gaseous SiF(NH2)3, name: triaminofluorosilane by CCSD(T)//ωB97X-D3(BJ) (remark: not checked against measurements) → vertical ionization energy 9.67 eV, adiabatic ionization energy 9.16 eV